compound  space group  system  theory  remark  result
Sr5Pb3F  Fmmm  -  HSE06  -  density of electronic states g(E) within roughly 0.4 eV on either side of the Fermi level 0.497 states/eV per atom
MgHg$_2$Se$_3$  Cm  -  B3PW91  -  theoretical band gap 1.13 eV
InCrO2  R-3m  (11-20) surface, 7.5 Å film  HSE06  doubtful: it includes the strain energy of another functional's geometry  γ$_{surf}$ 1.66 J m-2
Mg$_4$Sb$_2$N  I4/mmm  -  HSE06  -  theoretical band gap 0.00 eV
Nb$_4$GeSe$_8$  P$\bar{1}$  neutral V$_\text{Nb}$ (site 1 of 2), 26-atom cell  r2SCAN+rVV10  -  density of electronic states g(E) within roughly 0.4 eV on either side of the Fermi level 0.351 states/eV per atom
Sb$_6$SSe$_3$Te$_5$  Cm  isolated sheet, 1 layer  SevenNet-0+D3(BJ) (machine-learned potential)  -  ΔH$_f$ -0.14 eV atom⁻¹
TlHSnF$_6$  P1  Nb$_\text{Sn}$, 1 in 4  PBEsol  -  a 4.881 angstrom; lattice constant b 5.670 angstrom; cell parameter along the c axis 5.866 angstrom; average nearest-neighbor distance at the 6-coordinate dopant site 2.002 angstrom; relative change in mean atomic volume 2.962 %
rock-salt InSe  Fm-3m  Na substituting for In, 1 in 16  PBEsol  -  density of electronic states g(E) within roughly 0.4 eV on either side of the Fermi level 0.406 states/eV per atom
Mg$_9$LaRh$_3$  P$\bar{1}$  neutral V$_\text{Mg}$ (next to 1 La, 6 Mg and 3 Rh), 26-atom cell  MS-B86bl  -  density of electronic states g(E) within roughly 0.4 eV on either side of the Fermi level 0.531 states/eV per atom
UAsS  P4/nmm  neutral S vacancy, 24-atom cell, from the pure elements  r2SCAN  -  E$_f$ 4.62 eV
Ta$_3$WMo$_2$  Cmmm  (100) surface, 9.2 Å film  r2SCAN+SOC  doubtful  density of electronic states g(E) within roughly 0.2 eV on either side of the Fermi level 0.798 states/eV per atom
MnFe3Co  Imm2  -  SCAN+rVV10  -  density of electronic states g(E) within roughly 0.2 eV on either side of the Fermi level 1.019 states/eV per atom; spin polarisation near the Fermi level -26.96 %; largest on-site spin moment 2.880 μ_B